First-principles data

Crystal & Space group & Theory & Calculated widest gap near the Fermi level [eV] & Calculated gap between filled and empty levels [eV] \\
\hline
AgZn$_2$AlO$_4$ & I$\bar{4}$2m & HSE & 1.918 & 1.918 \\